DFT results

Task: estimate the PBEsol on HSE06 geometries result for a Ge dangling bond (backed by three Ge) (charge -1; 0.2 Å into the Ge from the interface; nearest its centre are Ge at 0.0 Å, Ge at 2.5 Å and Ge at 2.5 Å) in a stack of Ge(001) with an overlayer of HfO₂ (remark: atoms' shifts narrowly missed their lab check; one small model of the interface; includes a wider rearrangement of the stack).
Answer: initial-state Ge 2p binding-energy shift caused by the defect (one atom 0.0 Å from the defect's centre) -0.56 eV, initial-state Ge 2p binding-energy shift caused by the defect (mean over 3 atoms 2.5 Å from the defect's centre) -0.35 eV, initial-state O 1s binding-energy shift caused by the defect (one atom 3.0 Å from the defect's centre) 0.01 eV, initial-state O 1s binding-energy shift caused by the defect (one atom 3.1 Å from the defect's centre) 0.01 eV, initial-state O 1s binding-energy shift caused by the defect (one atom 3.4 Å from the defect's centre) 0.20 eV and initial-state O 1s binding-energy shift caused by the defect (one atom 3.5 Å from the defect's centre) -0.25 eV

Task: estimate the PBEsol on HSE06 geometries result for interstitial H (charge +1; 3.8 Å into the amorphous GeO2 from the interface; nearest its centre are H at 0.0 Å, O at 1.0 Å and O at 1.8 Å) in a stack of Ge(001) with an overlayer of GeO₂ (remark: atoms' shifts narrowly missed their lab check; one small model of the interface).
Answer: initial-state Ge 2p binding-energy shift caused by the defect (one atom 3.5 Å from the defect's centre) 0.52 eV, initial-state O 1s binding-energy shift caused by the defect (one atom 3.6 Å from the defect's centre, the lower in value of 2 sorts there) 0.77 eV and initial-state O 1s binding-energy shift caused by the defect (one atom 3.6 Å from the defect's centre, the higher in value of 2 sorts there) 0.83 eV